Calculated properties

At the DFT (r2SCAN) level, LaScZn$_{10}$ in Pmmm, no. 47 shows an incompressibility of 88 GPa.
At the DFT (r2SCAN) level, CrNi$_{15}$Zn$_4$ in P4/mmm, no. 123 shows an incompressibility of 194 GPa.